## third intermediate in the aqueous cleavage of the Si-O bond of Si(OH)F2-OH by HF2⁻, 3 further explicit waters, etchant at 1 mol/L, associative path; at this point: adduct
B3LYP-D4/C-PCM results
Si-O bond distance (bond to the leaving group): 1.872 angstrom

## hydroxylated bixbyite In2O3(111) substrate with 3.4 × 10¹⁴ bridging OH groups/cm², Ga atom (in CH4GaO; bonded to O and C, and to 2 O of the surface) of the adsorbed product of the step O-GaMe2* + H2O → O-GaMe(OH)* + CH4 (earlier: GaMe3 binds at O-H and loses Me as CH4), coverage 0.56 per nm²
r2SCAN on r2SCAN+rVV10 geometries results
remark: the product may have lower forms
ground-state Bader charge of Ga: 1.66 e
net Bader charge of the core-ionized gallium atom, core-hole charge included: 2.03 e
core-hole-induced increase in the adsorbate's Bader electron count (overestimates CT): 0.30

## m-HfO2, Nb_Hf-Al_Hf, in its lowest form at each charge
DD-r2SCAN results
remark: not checked against measurements
defect relaxation volume for q = 0: -7.8 Å^3
biaxial strain coefficient of the formation energy, (001) plane, tensile strain positive, charge state q = 0: 267 meV/%
strain coefficient of the formation energy for uniaxial stress along [100], tension positive, charge state q = 0: 56 meV/%

## InAs(110) at zero adsorbate coverage, etch step *InBr + Br2(g) → *InBr-Br + Br (on 1 As), where Br is shared with In (Br2 splitting its Br-Br bond; once the site has reacted with 1 Br2), 1.57 nm² cell
r2SCAN+rVV10 results
remark: not checked against measurements; a barrierless path may exist; a higher saddle may lie on the way; a lower path may exist; other bonds change too; the product isn't quite the equation's; the saddle covers only a later part of the step; the saddle covers only part of the step
backward reaction barrier: 0.04 eV

## MgO(100) at zero adsorbate coverage, reaction MgCl2* + THF(g) → MgCl2(THF)* at a top Mg atom (originally bonded to 5 O), 1.41 nm² cell
r2SCAN+rVV10 results
remark: not checked against measurements; a state may be metastable
energy of reaction for ligand uptake: -1.19 eV

## H-terminated Ge(100)-(2×1) (one H per dimer atom), etch step (*Ge)2Ge(OH)2 + H2O(g) + H2O(g) → (*Ge)Ge(OH)3 + *GeH + H2O(g) (H2O breaking the Ge-Ge back bond, with a second H2O as the proton's relay; once the site has reacted with 1 H2O), 1.28 nm² cell
HSE06-D3(BJ)//r2SCAN+rVV10 results
remark: not checked against measurements
co-adsorption energy of the two reactant molecules (negative if bound): -1.02 eV
reaction energy from separated reactants to separated products: 0.30 eV
reaction energy from separated reactants to adsorbed products: 0.02 eV
desorption energy of the gas-phase product: 0.29 eV

## amorphous In-Ga-Zn oxide (In:Ga:Zn = 3:1:1), In atom (neighbours O at 2.09, 2.12, 2.14 and 2.21 Å; H at 1.75 Å; nearest metal Ga at 3.11 Å; 1.75 Å from the defect) at an O vacancy with one H 2.2 Å away (charge -1; as H on metal; the missing O was bonded to 4 In; the metals nearest to the vacant site are In at 1.8 Å, In at 2.0 Å, In at 2.4 Å, In at 2.6 Å and In at 3.7 Å)
HSE06 on r2SCAN geometries results
remark: such values missed their lab check, which had only other elements; a learned potential made the glass; it may ionize in a larger cell; metals trap two of the electrons, and in HSE06 such forms are almost never as stable as charge +1
indium-115 quadrupolar coupling C_Q: 293 MHz
η (EFG): 0.81

## surface reaction CF2O_ads → CFO_ads + F_ads on single-crystal Pt(111)
rev-vdW-DF2 results
stretched C-F bond length in the TS geometry (bond breaking): 1.71 angstrom
magnitude of the imaginary frequency at the transition state in the rigid-slab approximation: 231 cm^-1
transition-state net Bader charge of the adsorbate: -0.61 e
ZPVE correction to the forward barrier height: -0.05 eV

## bare α-Al2O3(0001), band of the antisymmetric Si-C stretch of CH3 bonded to Si (mixed with the rock of CH3 bonded to Si; the lower in wavenumber of 2 such; one mode per cell) at the reacting site after the step SiMe2(NMe2)2 → SiMe2(NMe2)* + NMe2*, 1.4 nm² cell
rev-vdW-DF2 results
remark: not checked against measurements; other bonds also changed, which the equation doesn't show; the product may have lower forms
IR intensity per cell from the dynamic dipole normal to the surface: 5.9 km/mol

## free-standing wz-GaN(0001) (bulk space group P6_3mc, thickness of 7 cation layers), 2×2 cell, with 3 × (OH⁻ added on the positive face and H⁺ added on the negative face), doped with 1 Al for Ga per 35 Å² cell, dopants in the middle layers
one-shot HSE06 on r2SCAN+rVV10 orbitals and geometries results
remark: not checked against measurements
solution energy (taking up wurtzite AlN and giving off wurtzite GaN): 0.038 eV per Al

## iridium interstitial in amorphous SiOCN with 11% hydrogen, mean over cells' lowest sites
r2SCAN+rVV10 on r2SCAN geometries results
remark: not checked against measurements; the glass is a bond-switching model
ε(0/1+) − Ev: 1.29 eV
ε(1−/0) − Ev: 2.55 eV

## ordered Mg0.25Zn0.75Se (space group P-43m, #215), As_Se, an ordered alloy
DD-RSH-CAM results
remark: a further charge may be stable; this method missed its lab check
lowest stable net charge: -1 e

## amorphous ternary oxide containing indium and gallium in a mole ratio of 1 to 2, O atom (bonded to 1 In and 2 Ga; 3.12 Å from the defect) at interstitial H (charge -1; as H on metal; nearest metals Ga at 1.6 Å, In at 2.1 Å, Ga at 2.8 Å, Ga at 2.8 Å and Ga at 2.8 Å)
LAK on r2SCAN geometries results
remark: such values missed their lab check; a learned potential made the glass; usually not the lowest form at this charge; the sign means little, as η is near 1
¹⁷O quadrupolar coupling constant C_Q: -3.65 MHz

## bixbyite Dy2O3, As_O
HSE results
remark: a charge may not be stable; the carriers may be the host's own; a further charge may be stable; not checked against measurements
highest stable charge state: 7 e

## reaction CHCHCCH(O)CH2CH2CCH* + O* → CHCHCCH(O)CH2CH2CC* + OH* on the Rh(100) surface
RPBE//rev-vdW-DF2 results
remark: not checked against measurements
ΔE_rxn (species adsorbed separately): -0.19 eV

## COOH adsorbed on Al-terminated Ni2Al3(10-11)
optB88-vdW//rev-vdW-DF2 results
remark: the same calculation in rev-vdW-DF2 missed its lab check
E_form (ref. H2O(g), CH4(g), H2(g)): 0.35 eV

## reaction Cu(hfac)2* + H* → Cu(hfac)* + Hhfac* on Al-terminated θ-CuAl2(001) precovered with 10.9 H per nm², 1.83 nm² cell, Hhfac: hexafluoroacetylacetone (enol), hfac: hexafluoroacetylacetonate
RPBE//rev-vdW-DF2 results
remark: the surface itself rearranges; the layer rearranges into a higher form than its reference, and a lower one may exist; only an estimate, as no saddle converged; the clean surface's cell may differ in width; it binds differently on the clean surface
coverage-induced shift of the transition-state energy from its clean-surface value, both relative to the gas phase: 2.22 eV

## Mo3Si (space group Pm-3n, #223), Ti diffusion by exchange with a vacancy, on Mo's site, paired with a vacancy of Mo
PBEsol on r2SCAN geometries results
remark: the same calculation in r2SCAN missed its lab check
activation energy of diffusion at a fixed vacancy concentration: 3.22 eV

## (2×1) phase of H-covered Ge(001), reaction H* + H* → H2(g) (recombinative desorption) at neighbouring atoms of two dimers in one row (Ge-H and Sn-H), 2.56 nm² cell
HSE06-D3(BJ)//r2SCAN+rVV10 results
remark: r2SCAN+rVV10 missed its lab check on barriers
activation energy Ea: 1.47 eV
reverse reaction barrier relative to the adsorbed product state: 0.32 eV

## added Ag atom in a-HfO2, mean over cells' lowest sites
r²SCAN results
remark: not checked against measurements; a learned potential made the glass; charge or spin leaves the guest in some cells
ε(1+/2+) − Ev: 0.22 eV

## SiClI3 adsorbed on Mo/Si-terminated tetragonal MoSi2(110)
RPBE//rev-vdW-DF2 results
remark: the same calculation in rev-vdW-DF2 missed its lab check
E_ads (negative if bound): -1.43 eV
formation energy w.r.t. HCl(g) + SiH4(g) + HI(g) + H2(g): -3.83 eV

## 3C-SiC (space group F-43m), Pt on Si's site, 3C polytype, charge -1, spin 3/2, about Td symmetry, nucleus: Pt with 4 C at 2.07 Å, part of the defect and with the most spin
r2SCAN on HSE06 geometries results
remark: transition-metal guests' couplings missed their lab check; the orbital term is left out, and may be large; in a test radical the isotropic part was over 25% off the all-electron value
anisotropic ¹⁹⁵Pt hyperfine coupling constant b (A∥ = a + 2b): 0.00 MHz

## HfZrO4 (space group Pc), Sc on Hf's site next to Ta on Hf's site, an ordered alloy, in its lowest form at each charge
HSE results
remark: the supercell may bias an open shell's anisotropy; not checked against measurements
P_min (q = -1, EF at VBM), lowest principal value of the elastic dipole tensor Pij (P > 0 for expansion): -3.9 eV
intermediate principal value of the force dipole tensor (elastic dipole, positive for dilation of the crystal) in the -1 charge state, EF at the valence band top: 0.0 eV
largest principal value of the elastic dipole tensor in charge state -1 with the Fermi level at the VBM (positive for lattice expansion): 1.1 eV

## interstitial hydrogen in amorphous indium gallium magnesium oxide (In:Ga:Mg = 1:1:1), charge -1, with H bonded to Ga at 1.58 Å, Mg at 2.34 Å, Mg at 2.38 Å, and 2.37 Å from the nearest O
r²SCAN results
remark: a learned potential made the glass; this method's wavenumbers just missed their lab check
highest harmonic vibrational frequency of H: 1838 cm^-1
Bader atomic charge of H: -0.49 e